First-principles data

According to r2SCAN meta-GGA, a Zn atom (bonded to 5 O; 2.93 Å from the defect) at interstitial H (charge -1; as a hydroxyl; nearest metals Zn at 2.3 Å, Zn at 2.4 Å, Ga at 2.4 Å, Zn at 2.7 Å and Zn at 2.9 Å) in a-InGaZnO (In:Ga:Zn = 1:3:6) (remark: such values missed their lab check; a learned potential made the glass; metals trap two of the electrons, and in HSE06 such forms are almost never as stable as charge +1) has an electric quadrupole interaction constant C_Q(⁶⁷Zn) of 22.0 MHz and an asymmetry ηQ of the quadrupole coupling tensor of 0.23.
According to RPBE ΔSCF on r2SCAN+rVV10 geometries, an N atom (in C8H24N4Ta; bonded to 2 C and Ta; N-C 1.44 to 1.46 Å, N-Ta 2.04 Å) of reacted Ta(NMe2)5 (split into C8H24N4Ta (on Rh) and C2H6N (on Rh)) on bare Rh(111) (coverage 1.01 per nm²) (remark: its lab check passed, but had no case like this; other products may be lower) has a N 1s binding energy (referenced to the Fermi level, calibrated to one measured line) of 397.93 eV.
According to optB88-vdW//r2SCAN+rVV10, HfCl4 adsorbed on w-CoO(0001) with a bridging OH density of 5.7 × 10¹⁴ cm⁻² (Co native oxide model) (1.40 nm² cell) (remark: not checked against measurements; includes a rearrangement of the surface; this method nearly closes the oxide's gap) has a molecular adsorption energy (negative if bound) of -2.90 eV.
According to PBE0-D3(BJ)//ωB97X-D3(BJ), the gas-phase dissociative electron attachment e⁻ + Y(MeCp)3 → Y(MeCp)2⁻ + MeCp (remark: not checked against measurements) has a 0 K thermochemical threshold energy of 3.52 eV.
At the CCSD(T)//ωB97X-D3(BJ) level, the gas-phase dissociation Ga(allyl)Me → GaMe + allyl (remark: not checked against measurements) shows a bond dissociation energy D_0 of 0.79 eV.
According to RPBE on r2SCAN+rVV10 geometries, a shorted capacitor of wurtzite ZnO (0001) between O-ended RuO2(101) electrodes (8 cation planes thick, rutile RuO2 strained to fit the film, abrupt single-domain model) (remark: the same calculation in r2SCAN+rVV10 missed its lab check; carriers spilled into the film in r2SCAN+rVV10, so barriers and fields reflect a pinned band edge, not the interface; includes any change in the interface's bonding) has an electron barrier change ΔΦn upon polarization switching (away from the electrode minus toward it) of 1.13 eV.
At the r2SCAN+rVV10 level, the reaction B-O + H2O → B-OH + H-O of one molecule with one B-O bond in borosilicate glass with four B to 15 Si (modelled as Si30B8O72) (at one 1.37 Å bond picked for a low product, with the attacked B bonded to 3 O, and the leaving O to 2 B at an angle of 130° to the bond) (remark: this method missed its lab check on reaction energies; the glass is a bond-switching model) shows a reaction free energy (25 °C, 1 bar of each gas) of -0.32 eV, a reaction free energy (400 °C, 1 bar of each gas) of 0.26 eV and a reaction free energy (900 °C, 1 bar of each gas) of 0.98 eV.
At the ωB97M-V/SMD//B3LYP-D4 level, the first transition state (TS1) along the pathway by which HF breaks the Ti–O bond of TiF3-OTi(OH)3 (a cluster representing TiO2) in water (3 further explicit waters, etchant at 1 mol/L, a path on which the metal first binds the new group; at this point: Ti-F forms and 2 H transfers) shows a bond order (Wiberg) of the Ti–O linkage to the departing fragment of 1, an IAO charge on the central Ti atom of 1.63 e, an IAO partial charge of the leaving oxygen atom of -0.73 e and a forming-bond Ti–F Wiberg index of 0.06.
According to B2GP-PLYP-D3(BJ)//ωB97X-D3(BJ), gaseous RhI3⁺ (doublet, rearranged, cation of: rhodium triiodide) (remark: a ground state's spin is unsure) has an electronic energy difference E(quartet) − E(doublet) of 0.49 eV.
According to harmonic transition-state theory on optB88-vdW//rev-vdW-DF2, the reaction Mo((CH3)3CN)2(N(CH3)2)2* → Mo((CH3)3CN)2(N(CH3)2)* + N(CH3)2* on Mo(110) precovered with 9.1 H per nm² (1.75 nm² cell) (remark: the same calculation in rev-vdW-DF2 missed its lab check on clean surfaces' barriers; may be too fast, as any rise to the separated fragments isn't counted) has a log₁₀ of the forward rate constant kf (s⁻¹) at 200 °C of 6.3, a log₁₀ of the forward rate constant kf (s⁻¹) at 300 °C of 7.5, a log₁₀ of the forward rate constant kf (s⁻¹) at 400 °C of 8.3 and a log10 of the reactive sticking coefficient at 300 °C, neglecting site blocking by the layer of 0.0.
At the PBEsol + Boltzmann transport with a constant mean free path level, the zirconium lead silicide Zr5Pb3Si (P63/mcm) (r2SCAN structure) (remark: not checked against measurements) shows a transverse Lorentz-force magnetoresistance Δρ/ρ (mean over three axes, B × MFP = 100 T nm) of 4.0 %, a transverse Lorentz-force magnetoresistance Δρ/ρ (mean over three axes, B × MFP = 1000 T nm) of 80 %, a longitudinal orbital MR ratio [ρ(B) − ρ(0)]/ρ(0) at Bℓ = 100 T nm, three-axis mean of 2.1 % and a longitudinal orbital MR ratio [ρ(B) − ρ(0)]/ρ(0) at Bℓ = 1000 T nm, three-axis mean of 28 %.
At the DFT (PBEsol) level, Sr3Ti2O7 in the Ruddlesden-Popper structure with 2 substitutional Pb on the Sr sublattice per 2-formula-unit cell (lowest arrangement found, stress-free, space group P-1, the ideal Ruddlesden-Popper cell's axes a ≤ b, single domain at 0 K and fixed strain) (remark: the same calculation in r2SCAN+rVV10 missed its lab check) shows a mean static dielectric constant ε0 of 106, a zero-frequency relative permittivity along a of 192, a static dielectric tensor component εbb of 59.2 and a zero-frequency relative permittivity for E ∥ c of 66.2.
At the rev-vdW-DF2//r2SCAN+rVV10 level, the reaction MoO2Cl2 → MoO2Cl* + Cl* at a full inhibitor layer of butyltrihydroxysilane (bound by Si(nBu)(OH)3 → SiC4H11O3* + ½ H2; 5.6 per nm²) on pristine TiN(100) (1.78 nm² cell) (remark: not checked against measurements; from a constrained structure, not a true saddle; its electronic state is in doubt) shows an apparent barrier (transition state vs. separated reactants) of 5.46 eV, an activation barrier from the adsorbed state of 5.78 eV and an inhibitor-induced shift in transition-state energy (inhibited minus uninhibited surface, each at its best site) of 8.71 eV.
According to RPBE on r2SCAN+rVV10 geometries, a (001)-oriented ferroelectric PbTiO3 film (P4mm) sandwiched between short-circuited iridium-terminated IrAl(001) electrodes (17 cation planes thick, ending in PbO, CsCl-type IrAl strained to fit the film, abrupt single-domain model) (remark: not checked against measurements; the electrode is strained by up to 8.3%; sensitive to the k-mesh) has an Ez in the film (+z along the out-of-plane polarization) of -0.1 MV/cm.
According to DD-PBE0 + transition-state theory with r2SCAN prefactors, V_O in a-Ga-Zn-O (Ga:Zn = 1:2) (156-atom sample no. 2) (remark: a learned potential made the glass; not checked against measurements; corrected for the glass's own relaxation) has a diffusion activation energy of the defect (charge state +2, 100–400 °C) of 1.84 eV and a lg(D0 / cm² s⁻¹), charge state +2, Arrhenius fit over 100–400 °C of -2.8.
According to DFT-LDA, a rutile cell of 8 TiO2 formula units in which zirconium replaces 1 of the titanium atoms ((110) film at -2% biaxial strain, space group Imm2, the ideal rutile cell's axes a ≤ b, single domain at 0 K and fixed strain) (remark: the same calculation in r2SCAN+rVV10 missed its lab check; for one orientation of the dopants; the cell is polar, so this may be a frozen ferroelectric's response; undoped rutile TiO2 comes out much too soft) has a mean static dielectric constant ε0 of 91.6, a static k value in the film thickness direction of 113, a zero-frequency relative permittivity along a of 92.3, a static dielectric tensor component εbb of 92.3 and a zero-frequency relative permittivity for E ∥ c of 90.2.